Crystal	Space group	Case	Functional	Remark	Result	measured
Sc3Se2O2	C2/m	-	r²SCAN+D3(BJ)	-	D(E) averaged from about 0.2 eV below to about 0.2 eV above EF 0.284 states/eV per atom	-
Co3RuGeSi3	R3, #146	-	r2SCAN meta-GGA	-	D(E) averaged from about 0.2 eV below to about 0.2 eV above EF 0.376 states/eV per atom; spin polarisation near the Fermi level -48.20 %; maximum local spin moment 0.478 Bohr magnetons	-
Ca2CuIn	P4/mmm, #123	fixed Ca2AgIn cell	r2SCAN meta-GGA	-	D(E) averaged from about 0.2 eV below to about 0.2 eV above EF 0.659 states/eV per atom; Drude ħω_p (rms average over x, y and z) 5.448 eV; ab-plane unscreened plasma frequency 5.885 eV; Drude ħω_p (c-axis component) 4.447 eV; orientationally averaged ρλ figure of merit 12.63 10⁻¹⁶ Ω m²; basal-plane resistivity scaling figure of merit (ρ0λ) 11.82 10⁻¹⁶ Ω m²	-
Rh2Ga2Ge	P-3m1, #164	-	vdW-DF3-opt2	-	D(E) averaged from about 0.2 eV below to about 0.2 eV above EF 0.538 states/eV per atom	-
TiPtPd2	Cmcm, #63	-	SOGGA11	-	D(E) averaged from about 0.2 eV below to about 0.2 eV above EF 0.359 states/eV per atom	-
TaMo3N4	P-3m1	-	optB88-vdW	-	D(E) averaged from about 0.2 eV below to about 0.2 eV above EF 0.387 states/eV per atom	-
Heusler Co2MnGa	Fm-3m, #225	-	LAK	-	D(E) averaged from about 0.2 eV below to about 0.2 eV above EF 0.901 states/eV per atom; average vF 2.840 10⁵ m/s; spin polarisation near the Fermi level -48.41 %; maximum local spin moment 3.153 Bohr magnetons	ordered moment = 3 μB (L21, for Mn)
C54 titanium disilicide	-	(100) plane strained biaxially by +0.8%	mBEEF	-	D(E) averaged from about 0.2 eV below to about 0.2 eV above EF 0.355 states/eV per atom	-
MoPt	Pmma	-	AM05	-	D(E) averaged from about 0.2 eV below to about 0.2 eV above EF 0.734 states/eV per atom; average vF 3.735 10⁵ m/s	-
Ga2NSb	Pmc21	-2.4% uniaxial strain along [100]	r2SCAN meta-GGA	-	D(E) averaged from about 0.2 eV below to about 0.2 eV above EF 0.209 states/eV per atom; E_strain 3.212 meV atom⁻¹; uniaxial stress (tension positive) -2.155 GPa	-
rock-salt InN	Fm-3m	-	DFT (PBEsol)	-	D(E) averaged from about 0.2 eV below to about 0.2 eV above EF 0.022 states/eV per atom	-
La2NiZn	Amm2	-	WC	-	D(E) averaged from about 0.2 eV below to about 0.2 eV above EF 1.038 states/eV per atom; average vF 2.192 10⁵ m/s	-
TaMo2Si2C5	P3m1, #156	-	HSE06 hybrid DFT	doubtful: the k-mesh, or the interpolation on it, may be too coarse	D(E) averaged from about 0.2 eV below to about 0.2 eV above EF 0.242 states/eV per atom	-
Hf3NbC4	Pm-3m	-	HSE03	-	D(E) averaged from about 0.2 eV below to about 0.2 eV above EF 0.162 states/eV per atom	-
InB3P3Sb	R3m	-	vdW-DF-cx	-	D(E) averaged from about 0.2 eV below to about 0.2 eV above EF 0.147 states/eV per atom	-
CuPd2In3	P4/mmm	-	HSE06 hybrid DFT	-	D(E) averaged from about 0.2 eV below to about 0.2 eV above EF 0.256 states/eV per atom	-